Simulation summary

r²SCAN+rVV10 predicts that Hf(NMe2)4 adsorbed on InP(100)-(2×2), ending in P dimers with one H each (not dissociated, surface concentration 0.72E14 cm-2) (remark: not checked against measurements) has an adsorption energy, defined as E(adsorbate/surface) − E(surface) − E(free adsorbate) of -1.02 eV.
r²SCAN predicts that BAs (F-43m) with Be on 6.25% of the B sites (2.3×10²¹ cm⁻³) (periodic array of neutral dopants, at the undoped r2SCAN lattice, no spin-orbit coupling) (remark: not checked against measurements) has an rms hole–defect scattering matrix element of the dopant multiplied by supercell volume Ω, for q = 0.93 Å⁻¹ at 0.52 eV from the valence band maximum of 75 eV Å³.
HSE predicts that interstitial H in amorphous Ga-Zn oxide (Ga:Zn = 2:1) (168-atom sample no. 1, Fermi level at the conduction band minimum, against ½H2) (remark: a learned potential made the glass; the activation energy is too high, to judge by measurements) has an E<sub>form</sub>,min + E<sub>mig</sub> (long-range), charge +1 of 1.04 eV.
GGA-PBEsol predicts that O diffusion along the coincidence interface of Ru(0001) with N-terminated TiN(111) (matched at 16:13 surface cells, rotated by 13.9°, TiN strained by 0.3% and 0.3%) (remark: the same calculation in r2SCAN missed its lab check; an idealized interface) has a ΔE<sub>sub</sub> of O relative to the most stable O state there of 0.00 eV.
rev-vdW-DF2 predicts that N<sub>2</sub>H<sub>4</sub>* dissociating to NH<sub>2</sub>NH* + H* on Rh(111) at 2.5 Me-amd/nm² (1.57 nm² cell, Me-amd: N,N'-dimethylacetamidinate) has a nitrogen-hydrogen distance in the activated complex (bond being broken) of 1.50 angstrom, a magnitude of the TS imaginary frequency with the slab atoms held fixed of 982 cm⁻¹, a net charge on the adsorbate at the saddle point (Bader partitioning) of -0.02 e and a ZPE difference between transition state and initial state of -0.23 eV.
RPBE//rev-vdW-DF2 gives the reaction Mo(CH2CHCH2)Cp(CO)2* → Mo(CH2CHCH)Cp(CO)2* + H* on Mo(110) precovered with 9.1 NH per nm² (1.75 nm² cell) (remark: the layer has a lower arrangement that the search missed; the layer rearranges into a higher form than its reference, and a lower one may exist; the reactant is unbound in this method, so this means little) an E<sub>TS</sub> − E<sub>IS</sub>, with the adsorbed reactant as initial state of 1.10 eV.
r²SCAN predicts that Bi on N's site in TaN (space group P-6m2) (rich limits set by the pure elements or spontaneous vacancies, ignoring other compounds) (remark: not checked against measurements) has a solution energy of Bi under Ta-rich conditions, relative to bulk Bi of 11.50 eV and a solution energy of Bi under N-rich conditions, relative to bulk Bi of 14.16 eV.
PBEsol on HSE06 geometries gives Ge on Si's site next to vanadium (V, which isn't a vacancy) on Si's site in 4H-SiC (space group P63mc) (4H polytype, charge 0, spin 1/2, on the hexagonal site of Si and the quasi-cubic site of Si, about Cs symmetry, nucleus: Si with 4 C at 1.87 to 1.89 Å, 3.05 Å from the atom with the most spin, mean of 2 alike) (remark: the isotropic part lacks core polarization) an isotropic HFCC of ²⁹Si of -37.8 MHz and an axial component b of the ²⁹Si hyperfine tensor (A∥ = a + 2b) of -1.53 MHz.
r²SCAN+rVV10 predicts that layered hexagonal Al<sub>0.67</sub>Sc<sub>0.33</sub>N (flatness imposed) with an As content of 4.17% on the anion sublattice (σ = 0, single SQS configuration, Al<sub>32</sub>Sc<sub>16</sub>N<sub>46</sub>As<sub>2</sub>) has an effective coordination number (ECN) of Al of 4.4, a mean bond distance of Al to its bonded neighbours of 1.977 angstrom, an effective coordination number (ECN) of Sc of 4.7, a mean bond distance of Sc to its bonded neighbours of 2.137 angstrom, an effective coordination number (ECN) of N of 4.5 and a mean bond distance of N to its bonded neighbours of 2.016 angstrom.
r²SCAN+rVV10 predicts that a C atom (in C2H5; bonded to 2 H and C, and to Ti of the surface; one of 2 alike) of the adsorbed product of the step ZnEt* → Zn* + Et* (earlier: ZnEt2 dissociates at its bond to Et) on clean TiN(100) (surface coverage 0.86 nm⁻²) (remark: the product may have lower forms) has a C–H bond length of 1.10 angstrom, a bond distance R(C–C) of 1.52 angstrom, a length of the C-Ti bond to the substrate of 2.17 angstrom and a height z (z = 0 at the top heavy atom of the adsorbate-free surface) of 2.3 angstrom.
r²SCAN+rVV10 gives the reaction O-Ta(NMe2)3(OH)* + H2O → O-Ta(NMe2)2(OH)2* + HNMe2 (co-reactant's ligand exchange; following O-H* + Ta(NMe2)5 → O-Ta(NMe2)4* + HNMe2 and then O-Ta(NMe2)4* + H2O → O-Ta(NMe2)3(OH)* + HNMe2; the grafted Ta is bonded to one O of the surface) on (101) surface of α-cristobalite SiO<sub>2</sub> with 4.9 Q³ silanols per nm² (1.63 nm² surface cell) an energy of the slab's highest occupied state with respect to vacuum prior to reaction of -5.35 eV, a lowest unoccupied energy level of the starting slab with respect to vacuum of -1.40 eV and an outward dipole change Δμ per cell (TS − initial surface) of -0.18 e Å.
PBEsol ΔSCF on r²SCAN+rVV10 geometries predicts that a surface Hf atom (bonded to 4 O, and to 5 C of the adsorbate; 0.7 Å below the adsorbate-free surface's top heavy atom) beside intact adsorbed Ru(EtCp)2 on bare monoclinic HfO2(001) (coverage 0.95 per nm²) (remark: its lab check passed, but had no case like this; the surface is metastable, as it has a lower form; partly dissociated, with a bond stretched by over 18%; a bond of the surface opens; less sure for a transition metal in a compound) has a Hf 4f7/2 binding energy shift relative to the substrate peak of -0.21 eV.
LAK on r²SCAN geometries gives a Zn atom (bonded to 4 O; 3.52 Å from the defect) at interstitial H (charge -1; as H on metal; nearest metals Zn at 1.7 Å, Zn at 1.7 Å, Zn at 2.6 Å, Zn at 2.7 Å and Zn at 2.9 Å) in amorphous InZnO_x (In/Zn = 1/2) (remark: such values missed their lab check; a learned potential made the glass; usually not the lowest form at this charge; includes a lasting rearrangement of the glass) a ⁶⁷Zn C_Q of 25.4 MHz.
r²SCAN predicts that an O atom (bonded to 4 In at 2.12 to 2.40 Å) in glassy In<sub>2</sub>O<sub>3</sub> (defect-free quenched configuration #7) (remark: such values missed their lab check; a learned potential made the glass) has a ¹⁷O C_Q of 3.41 MHz and an asymmetry parameter of the nuclear quadrupole interaction of 0.86.
r²SCAN+rVV10 predicts that the reaction In(CH3)3(g) → In(CH3)2* + CH3* (dissociative adsorption; In(CH3)2 goes to the Si rest atom and CH3 to the Si adatom) at an adatom and the nearest rest atom (bare Si and bare Si) on clean Si(111)-(2×2) adatom reconstruction (surface cell area 1.54 nm²) has a zero-point vibrational energy (ZPVE) correction to the barrier height, measured from the adsorbed state of -0.01 eV, a difference in zero-point energy between the transition state and the separated reactants of 0.00 eV, a ZPE contribution to the adsorption energy of the precursor state before reaction of 0.01 eV and a zero-point energy correction to the reaction energy from the separated reactants to the product of 0.07 eV.
r²SCAN + one-dimensional multiphonon theory with HSE06 coupling gives Hg<sub>Ti</sub> in rutile titania (space group P4<sub>2</sub>/mnm, No. 136) (spin magnetic moments of 1 and 0 μB in charge states -1 and -2, respectively) (remark: one charge is never the lowest (negative U); depends on the cell's size; such values missed their lab check badly, and real capture can be far faster) an electron trapping cross-section at 300 K, direct multiphonon mechanism, trap charge -1 before capture of 2.4e-20 cm².